DFT results

Compound & Symmetry & Method & Absorption of a small sphere in water (400 to 700 nm) [μm²/μm³] & Absorption of a small sphere in water (700 to 1350 nm) [μm²/μm³] \\
\hline
titanium copper carbide (Ti4CuC2) & Cmcm & DFT (r2SCAN) & 14 & 6.5 \\
BiSb & Imm2 & r2SCAN+rVV10 & 5.8 & 1.5 \\
Ca-Pd-Zn-Ga compound CaPd4Zn2Ga & R-3m & DFT (r2SCAN) & 30 & 4.9 \\
Ca-Pd-Zn-Sn compound Ca2Pd4ZnSn3 & P-4m2 & DFT (r2SCAN) & 35 & 4.6 \\
Zr-Mo-Ir compound Zr2Mo3Ir & P6_3/mmc & DFT (r2SCAN) & 10 & 3.5 \\
Ca-Ag-Al compound Ca3Ag4Al7 & C2/m & DFT (r2SCAN) & 15 & 4.0 \\
Au-Zn compound Au5Zn2 & Ibam & DFT (r2SCAN) & 21 & 2.5 \\
Ag-Ga compound Ag2Ga3 & Fdd2 & DFT (r2SCAN) & 8.4 & 2.2 \\
Ag-Zn-Sn compound Ag5Zn2Sn & Immm & DFT (r2SCAN) & 12 & 2.4 \\
Np2N & P-3m1 & DFT (r2SCAN) & 11 & 5.2 \\
Sc-Pd-Al compound Sc3Pd4Al2 & P-3m1 & DFT (r2SCAN) & 22 & 5.7 \\
magnesium rhodium iridium silicide (MgRhIrSi) & F-43m & DFT (r2SCAN) & 16 & 6.3 \\